[HSE06+BSE] C11H17NO3 in P1, at 4 GPa: lowest direct exciton binding energy = 1.622 eV, lowest bright exciton energy = 4.261 eV, 589 nm refractive index with excitonic contributions included = 1.823
[HSE06+BSE] C₁₂H₁₂N₂S₂ in P1̄, no. 2: lowest direct exciton binding energy = 1.876 eV, lowest bright exciton energy = 2.427 eV
[HSE06+BSE] Li2TaBiO6 in R3: lowest direct exciton binding energy = 0.452 eV, 589 nm reflectivity = 19.00 %, optical constant n at 589 nm = 2.546
[HSE06+BSE] C2H7N3O2 in P-1, at 2 GPa: lowest direct exciton binding energy = 2.979 eV
[evGW0+BSE] Cs₂NaNF₆ in Fm3̄m, no. 225: lowest direct exciton binding energy = 2.434 eV, lowest bright exciton energy = 4.154 eV, 589 nm refractive index with excitonic contributions included = 1.754
[HSE06+BSE] fergusonite lutetium niobate in C2/c, no. 15, uniaxially strained by +2% along [010] (remark: doubtful): lowest direct exciton binding energy = 0.828 eV, 589 nm refractive index with excitonic contributions included = 2.230
[HSE06+BSE] La₆UO₁₂ in R3̄, no. 148 (remark: doubtful): lowest direct exciton binding energy = 1.208 eV
[G0W0+BSE] Cs2KHS2O8 in C2/m, on the lattice of Cs2KHSe2O8: lowest direct exciton binding energy = 1.482 eV, 589 nm refractive index with excitonic contributions included = 1.517